Task: estimate the r2SCAN+rVV10 result for S-adsorbed Ru(101̄0) (θ = 13.1 S/nm², initially adsorbate-free surface) (periodic surface cell, 0.92 nm² in area) (remark: a rebuilt layer, which a real surface needn't reach; r2SCAN+rVV10's magnetism here may be an artefact).
Answer: number of broken back bonds in the cell 16

Q: What does r2SCAN+rVV10 give for β-Si3N4(0001) with 6.0 F and 6.0 NH per nm², after adsorbing 4.0 HF per nm² (1.50 nm² cell) (remark: a rebuilt layer, which a real surface needn't reach)?
A: The number of broken back bonds in the cell is 5.

Q: What does r2SCAN+rVV10 give for the initially clean α-MoO₃(010) surface after adsorption of 1.5 HCl molecules per nm² (periodic surface cell, 1.29 nm² in area) (remark: the slab may be too thin)?
A: The number of broken back bonds in the cell is 0.

Q: What does r2SCAN+rVV10 give for initially bare monoclinic WO3(001), after replacing 1.8 O per nm² by 2 Br each (1.08 nm² cell)?
A: The number of broken back bonds in the cell is 0.

Task: estimate the r2SCAN+rVV10 result for initially bare NbN(100), after replacing 2.6 N per nm² by O (0.78 nm² cell) (remark: a rebuilt layer, which a real surface needn't reach).
Answer: number of broken back bonds in the cell 1

Task: estimate the r2SCAN+rVV10 result for HF-adsorbed fluorinated w-ZnO(101̄0) (rearranged, with surface F, 0.7 HF/nm²) (periodic surface cell, 1.34 nm² in area) (remark: a rebuilt layer, which a real surface needn't reach).
Answer: number of broken back bonds in the cell 3

Q: What does r2SCAN+rVV10 give for F-adsorbed Pd(111) (θ = 1.3 F/nm², initially adsorbate-free surface) (periodic surface cell, 0.79 nm² in area) (remark: its electronic state is in doubt; r2SCAN+rVV10's magnetism here may be an artefact)?
A: The number of broken back bonds in the cell is 0.

Q: What does r2SCAN+rVV10 give for Br-covered InP(110) at a coverage of 16.3 Br atoms/nm², starting from the clean surface (periodic surface cell, 1.47 nm² in area) (remark: a lower structure may exist; a rebuilt layer, which a real surface needn't reach)?
A: The number of broken back bonds in the cell is 26.

Task: estimate the r2SCAN+rVV10 result for Cl-covered GaN(101̄0) at a coverage of 6.1 Cl atoms/nm², starting from the clean surface (periodic surface cell, 0.99 nm² in area) (remark: a rebuilt layer, which a real surface needn't reach).
Answer: number of broken back bonds in the cell 6

Task: estimate the r2SCAN+rVV10 result for Cl-covered ZrN(100) at a coverage of 1.2 Cl atoms/nm², starting from the clean surface (periodic surface cell, 0.84 nm² in area).
Answer: number of broken back bonds in the cell 0

Task: estimate the r2SCAN+rVV10 result for H-adsorbed Co(0001) (θ = 6.3 H/nm², initially adsorbate-free surface) (periodic surface cell, 0.63 nm² in area).
Answer: number of broken back bonds in the cell 0

Q: What does r2SCAN+rVV10 give for a hydroxyl-terminated MgO(111) slab with 13.1 bridging OH per nm², modified by substituting Br for 13.1 OH per nm² (periodic surface cell, 0.92 nm² in area) (remark: a rebuilt layer, which a real surface needn't reach)?
A: The number of broken back bonds in the cell is 12.

Q: What does r2SCAN+rVV10 give for TiO₂-ended tetragonal SrTiO₃(001) after HCl adsorption at 2.5 per nm² on the bare surface (periodic surface cell, 1.21 nm² in area)?
A: The number of broken back bonds in the cell is 0.

Q: What does r2SCAN+rVV10 give for anatase TiO₂(101) fluorinated to 5.2 terminal and 5.2 bridging F per nm², following replacement of 3.4 O per nm² with 2 F apiece (periodic surface cell, 1.16 nm² in area) (remark: a rebuilt layer, which a real surface needn't reach)?
A: The number of broken back bonds in the cell is 6.

Task: estimate the r2SCAN+rVV10 result for W(110), with half a layer of O in threefold hollows (2×1), after adsorbing 7.1 F per nm² (1.13 nm² cell) (remark: a rebuilt layer, which a real surface needn't reach).
Answer: number of broken back bonds in the cell 2

Q: What does r2SCAN+rVV10 give for Br-adsorbed Nb(110) (θ = 1.1 Br/nm², initially adsorbate-free surface) (periodic surface cell, 0.92 nm² in area)?
A: The number of broken back bonds in the cell is 0.